According to GGA-PBEsol, NbGaN2 (P3m1, trigonal) (remark: doubtful) has an energy of formation of -0.52 eV per atom. At the HSE06 hybrid DFT level, WTaAl10 (P312, trigonal) (remark: without LO-TO splitting) shows a top optical phonon of 404 cm⁻¹. According to r2SCAN meta-GGA, TaTiVN3 (P3, trigonal) has a volume of 10.3 Å³ per atom. According to r2SCAN meta-GGA, AlB4N5 (I-4, tetragonal) has a hole mass (harmonic mean over directions) of 0.579 m_e.